Task: estimate the r2SCAN meta-GGA result for Ti₂SiN [P6₃/mmc, No. 194].
Answer: magnetic moment 0.00 μB per atom

Task: estimate the HSE06 hybrid DFT result for Ca8Ti7SiO24 [I4/m].
Answer: magnetic moment 0.00 μB per atom